SiC<sub>3</sub> (space group Pmm2, no. 25), under 4 GPa; PBE+D3(BJ); calculated bandgap energy 0.00 eV
ordered In<sub>0.5</sub>Al<sub>0.5</sub>N (space group P-4m2, no. 115); rSCAN; calculated bandgap energy 1.57 eV; vs experiment: In0.5Al0.5N (alloy, wurtzite, P63mc): optical gap 2.56 eV (film, sputtered on sapphire, degenerate n-type 10^20-10^21 cm-3, Burstein-Moss shifted)
GaBNP (space group P3m1); GW (G0W0@PBE); calculated bandgap energy 1.33 eV
platinum palladium nickel germanide (PtPd<sub>2</sub>NiGe<sub>4</sub>) (space group Pm, no. 6), +0.5% equibiaxial strain in (001); AM05; calculated bandgap energy 0.00 eV
magnesium tin oxide (MgSn<sub>2</sub>O<sub>3</sub>) (space group Cmc2<sub>1</sub>, no. 36); DFT (PBEsol); calculated bandgap energy 1.09 eV
Cu<sub>4</sub>Cd<sub>4</sub>AsP<sub>3</sub> (space group P-43m, no. 215); HSEsol; calculated bandgap energy 0.00 eV
ordered Sn<sub>0.5</sub>Si<sub>0.5</sub>O<sub>2</sub> (space group P2, no. 3), [010] axis strained uniaxially by -0.75%; DFT (PBE); calculated bandgap energy 2.57 eV
ordered Ge<sub>0.125</sub>Si<sub>0.875</sub> (space group Cm, no. 8), under 0.5 GPa; DFT (PBEsol); calculated bandgap energy 0.43 eV